DFT results

## ordered Mg₀.₅Zn₀.₅S₀.₅Se₀.₅ [P3m1, trigonal]
PBE+D3(BJ) results
calculated maximum gap around the Fermi energy: 1.588 eV
calculated HOMO-LUMO energy gap ΔEHL: 1.588 eV

## InAs, (110) film, about 9 Å thick
DFT (PBEsol) results
lattice parameter a: 4.304 Å
length of lattice vector b: 6.087 Å
mean nearest-neighbour distance: 2.618 Å
thickness between the outermost atoms: 7.019 Å